Simulation summary

- AsH₃ on clean Co(0001), molecular adsorbate, areal density 1.19 nm⁻²: rev-vdW-DF2 (remark: at best metastable, as a reacted form is lower in r2SCAN+rVV10) shortest bond from adsorbate As to surface Co 2.32 Å